{"compound": "La2MgIr3P4 (lanthanum magnesium iridium phosphide)", "space_group": "P-4m2", "method": "r²SCAN", "small-sphere absorption in water over the 400–700 nm range [μm²/μm³]": 16, "small-sphere absorption in water over the 700–1350 nm range [μm²/μm³]": 8.8}